Simulation summary

Calculations on the gas-phase dissociation GaBr → Ga + Br with PBE0-D3(BJ)//ωB97X-D3(BJ) (remark: not checked against measurements) yield a D_0 of 4.17 eV.
Calculations on the gas-phase dissociation BMe2Et → BMe2 + C2H5 with r²SCAN-D4//ωB97X-D3(BJ) (remark: not checked against measurements) yield a D_0 of 3.88 eV.
With CCSD(T)//ωB97X-D3(BJ), we obtain for the vapor-phase elimination of atomic F from CoHF to give CoH (remark: not checked against measurements; spin-contaminated) a D_0 of 5.19 eV.
With ωB97M-V//ωB97X-D3(BJ), we obtain for the gas-phase dissociation InMe2I → InMe2 + I (remark: not checked against measurements) a D_0 of 3.13 eV.
Calculations on the gas-phase dissociation Sn(OH)(dmamp) → Sn(OH) + dmamp (dmamp: 1-dimethylamino-2-methyl-2-propoxo) with ωB97M-V//ωB97X-D3(BJ) (remark: not checked against measurements) yield a D_0 of 4.21 eV.
Calculations on the vapor-phase elimination of atomic O from CrOCl$_2$ to give CrCl$_2$ with B2GP-PLYP-D3(BJ)//ωB97X-D3(BJ) (remark: not checked against measurements; spin-contaminated) yield a D_0 of 4.80 eV.
With B2GP-PLYP-D3(BJ)//ωB97X-D3(BJ), we obtain for the gas-phase dissociation Re(O)Me → ReMe + O (remark: not checked against measurements; includes a large, rough spin-orbit shift) a D_0 of 6.66 eV.
With ωB97M-V//ωB97X-D3(BJ), we obtain for the removal of OH from gaseous RuCl(OH) to leave RuCl (remark: not checked against measurements) a D_0 of 3.63 eV.